formula & space group & method & result & experiment \\
\hline
monoclinic Fr$_2$NpO$_2$Br$_4$ & P2$_1$/c, No. 14 & r²SCAN+rVV10 shifted to the HSE06 gap & refractive index at long wavelengths 1.81; electronic permittivity 3.28; refractive index at 589 nm 1.87; birefringence at long wavelengths 0.044; birefringence at 589 nm 0.074; Abbe number 14 & - \\
rhombohedral La$_3$O$_3$Cl & R$\bar{3}$, No. 148 & r²SCAN shifted to the HSE06 gap & refractive index at long wavelengths 2.70; electronic permittivity 7.30; refractive index at 589 nm 2.10; birefringence at long wavelengths 0.063; birefringence at 589 nm 0.575; onset of direct absorption at 1 per μm 1.17 eV & - \\
triclinic GaNpO$_4$(OH)$_2$ & P$\bar{1}$, No. 2 & r²SCAN shifted to the HSE06 gap & refractive index at long wavelengths 2.07; electronic permittivity 4.28; refractive index at 589 nm 2.14; birefringence at long wavelengths 0.391; birefringence at 589 nm 0.433; Abbe number 19 & - \\
monoclinic Zn$_3$PBr$_2$Cl & Pm, No. 6 & r²SCAN+rVV10 shifted to the HSE06 gap & refractive index at long wavelengths 2.11; electronic permittivity 4.44; refractive index at 589 nm 2.19; birefringence at long wavelengths 0.040; birefringence at 589 nm 0.052; Abbe number 16 & - \\
Li8CeSe6 & R-3 & r²SCAN shifted to the HSE06 gap & refractive index at long wavelengths 2.29; electronic permittivity 5.27; refractive index at 589 nm 2.58; birefringence at long wavelengths 0.037; birefringence at 589 nm 0.061; onset of direct absorption at 1 per μm 2.41 eV & - \\
triclinic Ni$_2$InGeO$_6$ & P1, No. 1 & r²SCAN+U shifted to the HSE06 gap & refractive index at long wavelengths 2.34; electronic permittivity 5.47; refractive index at 589 nm 3.03; birefringence at long wavelengths 0.419; birefringence at 589 nm 1.222; onset of direct absorption at 1 per μm 2.12 eV & - \\
tetragonal Bi$_4$Ti$_3$O$_{12}$ & I4/mmm, No. 139 & r²SCAN shifted to the HSE06 gap with spin–orbit coupling & refractive index at long wavelengths 2.57; electronic permittivity 6.63; refractive index at 589 nm 2.71; birefringence at long wavelengths 0.099; birefringence at 589 nm 0.125; onset of direct absorption at 1 per μm 3.50 eV & Bi4Ti3O12 (phase not stated): refractive index = 2.6725 (at 589 nm) \\
monoclinic LiFeF$_3$ & P2$_1$/m, No. 11 & r²SCAN+U shifted to the HSE06 gap & refractive index at long wavelengths 1.48; electronic permittivity 2.19; refractive index at 589 nm 1.49; birefringence at long wavelengths 0.025; birefringence at 589 nm 0.026; Abbe number 69 & - \\
Ag4Hg3Sn2Se9 & P1 & r²SCAN+rVV10 shifted to the HSE06 gap & refractive index at long wavelengths 2.97; electronic permittivity 8.81; refractive index at 589 nm 3.36; birefringence at long wavelengths 0.206; birefringence at 589 nm 0.315; onset of direct absorption at 1 per μm 1.08 eV & - \\
monoclinic Cs$_2$HfCl$_4$F$_2$ & C2/m, No. 12 & r²SCAN+rVV10 shifted to the HSE06 gap & refractive index at long wavelengths 1.65; electronic permittivity 2.73; refractive index at 589 nm 1.67; birefringence at long wavelengths 0.063; birefringence at 589 nm 0.071; Abbe number 45 & - \\
rhombohedral MgSn(CO$_3$)$_2$ & R$\bar{3}$, No. 148 & r²SCAN shifted to the HSE06 gap & refractive index at long wavelengths 1.88; electronic permittivity 3.55; refractive index at 589 nm 1.93; birefringence at long wavelengths 0.208; birefringence at 589 nm 0.229; Abbe number 26 & - \\
monoclinic LiPaTiO$_5$ & C2/c, No. 15 & r²SCAN shifted to the HSE06 gap & refractive index at long wavelengths 1.93; electronic permittivity 3.73; refractive index at 589 nm 1.97; birefringence at long wavelengths 0.082; birefringence at 589 nm 0.090; Abbe number 33 & - \\
monoclinic Ba$_2$InV$_3$O$_{11}$ & P2$_1$/c, No. 14 & r²SCAN shifted to the HSE06 gap & refractive index at long wavelengths 1.99; electronic permittivity 3.97; refractive index at 589 nm 2.04; birefringence at long wavelengths 0.027; birefringence at 589 nm 0.027; Abbe number 27 & - \\
Cs3Pm2TmTe6 & C2/m & r²SCAN+rVV10 shifted to the HSE06 gap & refractive index at long wavelengths 2.48; electronic permittivity 6.14; refractive index at 589 nm 2.79; birefringence at long wavelengths 0.123; birefringence at 589 nm 0.237; onset of direct absorption at 1 per μm 2.70 eV & - \\
orthorhombic CsBBr$_3$ & Pnnm, No. 58 & r²SCAN+rVV10 shifted to the HSE06 gap & refractive index at long wavelengths 1.82; electronic permittivity 3.30; refractive index at 589 nm 1.85; birefringence at long wavelengths 0.067; birefringence at 589 nm 0.072; Abbe number 37 & - \\
triclinic Li$_4$FeW$_2$SbO$_{12}$ & P1, No. 1 & r²SCAN+U shifted to the HSE06 gap & refractive index at long wavelengths 2.20; electronic permittivity 4.83; refractive index at 589 nm 2.29; birefringence at long wavelengths 0.041; birefringence at 589 nm 0.051; Abbe number 17 & - \\